Computed values

According to r²SCAN, a substitutional Ga impurity at the Si site in HfWSi in Pnma (1 in 8) has a lattice constant a of 6.924 Å, a lattice constant b of 3.498 Å, a lattice constant c of 8.193 Å, a mean distance from the doped site to its 9 nearest neighbours of 2.710 Å and a change in volume per atom of 0.568 %.

According to GGA-PBEsol, the (100) surface of NbCoP in Pnma (6.1 Å film) has a work function of 4.74 eV.

At the LDA level, the (1 1 0) surface of YScN₂ in I4₁/amd (13.3 Å film) (remark: doubtful: it includes the strain energy of another functional's geometry) shows a surface energy of 2.41 J/m².

According to GGA-PBEsol, a neutral Cu vacancy defect (site 1 of 3) in Mg₄IrCu₃ in P4/mmm (32-atom cell) has a density of states within about 0.4 eV of the Fermi level of 0.377 states/eV per atom.

At the GGA-PBEsol level, a neutral Bi vacancy defect in Cs₂AuBi in Cmcm (32-atom cell) shows a mean outward shift of the defect site's first shell of neighbours of -0.458 Å and a largest shift of a host atom of 0.523 Å.

At the r²SCAN level, a substitutional Ni impurity at the Pd site (site 2 of 2) in YPd₄P₂ in C2/m (1 in 16) shows a density of states within about 0.4 eV of the Fermi level of 0.379 states/eV per atom.

According to r²SCAN, a substitutional Pb impurity at the Mo site (site 2 of 4) in ordered W₀.₃₇₅Mo₀.₆₂₅ in P4mm (1 in 20) has a substitution energy of 2.66 eV.

At the r2SCAN+rVV10 level, TaNb₂WTe₈ in Imm2 shows a lattice constant a of 3.664 Å, a lattice constant b of 27.46 Å, a lattice constant c of 6.335 Å, a density of 8.187 g/cm³, a mean distance to the nearest neighbour of 2.766 Å and a mean distance from Nb to its 6 nearest neighbours of 2.793 Å.

At the GGA-PBEsol level, the (1 0 0) surface of CaScTiPt₂ in I4̄m2 (10.9 Å film) shows a work function of 3.49 eV.

According to GGA-PBEsol, MoRuCoAl₉ in P1 has a lattice constant a of 4.854 Å, a lattice constant b of 4.854 Å and a lattice constant c of 8.912 Å.

According to rVV10, an isolated sheet of Pd₅SnSe₂ in I4/mmm (2 layers) has a cleavage energy of 0.63 J/m².

At the rVV10 level, Sn substituting for W (next to 6 Te) in W2Mo2STe7 in P3m1 (1 in 6) (remark: doubtful: the moment doesn't fit the electron count, so bands are partly filled on this k-mesh) shows a net spin moment of the cell of 0.998 μB and a largest spin moment on one atom of 0.271 μB.

At the HLE17 level, neutral Ga on the P site in GaAl₃PAs₃ in Amm2 (64-atom cell) (remark: doubtful) shows a calculated widest gap near the Fermi level of 0.457 eV.

According to PET-OMat-S (machine-learned potential), the (0 1 0) surface of Pd₄Au₃Sn₂ in C2/m (4.1 Å film) has a surface energy of 0.95 J/m².

At the MACE-MPA-0 (machine-learned potential) level, LaScO₃ (lanthanum scandium oxide) in R3c shows a shear modulus (Hill average) of 67.72 GPa, a Young's modulus (Hill average) of 169.4 GPa, a Poisson's ratio (Hill average) of 0.251, a longitudinal speed of sound in a polycrystal of 6.001 km/s, a transverse speed of sound in a polycrystal of 3.462 km/s and an elastic Debye temperature of 479.1 K.

At the GGA-PBEsol level, VAl5 in P6322 shows an elastic constant C13 of 70.45 GPa, an elastic constant C33 of 206.8 GPa, an elastic constant C44 of 79.57 GPa, a largest spin moment on one atom of 0.272 μB, a Poisson's ratio (Hill average) of 0.240 and a longitudinal speed of sound in a polycrystal of 7.691 km/s.